First-principles data

Within PET-OMAD-S (machine-learned potential), a (010)-oriented surface of orthorhombic VWSi4 (Cmmm) (3.9 Å thick film) is found to have a surface energy σ of 2.39 J/m^2.

Within PET-OMat-S (machine-learned potential), a Cd-on-Li substitution in trigonal LiAuSn2 (P-3m1) (1 out of 9) is found to have an energy of substitution of 0.73 eV.

A (110)-oriented surface of tetragonal ordered Cs0.5Rb0.5Cl (P4/mmm) (13.5 Å thick film) was studied in HSE06@PBE, where its conduction band minimum below the vacuum level equals 0.91 eV.

A (11-20)-oriented surface of rhombohedral GeTe (16.9 Å thick film) was studied in HSE06@PBE, where its valence band maximum below the vacuum level equals 4.97 eV.

The neutral S self-interstitial in orthorhombic RuGeS (Pmn2_1) (24-atom supercell, elemental reference states) was studied in MACE-MPA-0 (machine-learned potential) (remark: doubtful), where its E_form equals 1.40 eV.

Within PBE, TaW (Cmmm) is found to have a cell volume per atom of 17.0 Å³ per atom.

A (11-20)-oriented surface of hexagonal TiMoN2 (P-6m2) (3.5 Å thick film) was studied in MACE-MPA-0 (machine-learned potential), where its surface energy σ equals 1.48 J/m^2.

Within LDA, monoclinic Pt6Li3Pd (Pm) is found to have a density of states within about 0.4 eV of the Fermi energy of 0.700 states/eV per atom.

A (0001)-oriented surface of rhombohedral CdSnO3 (5.0 Å thick film) was studied in PBEsol, where its surface energy σ equals 0.58 J/m^2.

TaNbW2O8 (Cmmm) was studied in LDA, where its cell volume per atom equals 11.0 Å³ per atom.

Within HSE03, Rb substituting for K (4-fold site) in K3TaO8 (I-42m) (1 in 6) is found to have a theoretical largest spacing between adjacent energy levels near the Fermi level of 5.105 eV and a theoretical HOMO-LUMO energy gap ΔE_HL of 5.105 eV.

rhombohedral ordered Sn0.5Ge0.25Si0.25 (R3m) was studied in vdW-DF2, where its density of states within about 0.4 eV of the Fermi energy equals 0.045 states/eV per atom.

Within PBE, a slab cut parallel to the (111) plane of Fe3Pt (ca. 9 Å thick, outermost iron exchanged for nickel) is found to have a mean nearest-neighbor separation of 2.524 Å, an out-of-plane distance between the outermost atoms of 6.393 Å and a d_NN between a substituted site and the rest of the film of 2.499 Å.

Within PBEsol, monoclinic YNbO4 (P2/c) is found to have an average distance d_avg from Nb to the 4 nearest atoms of 1.912 Å.

Within PBEsol, a (11-20)-oriented surface of trigonal ordered Ga0.5Al0.5As (P3m1) (10.0 Å thick film) is found to have a valence band maximum below the vacuum level of 5.31 eV.

cubic ordered Zn0.25Cd0.75O (P-43m) was studied in r²SCAN, where its bulk modulus K equals 117 GPa.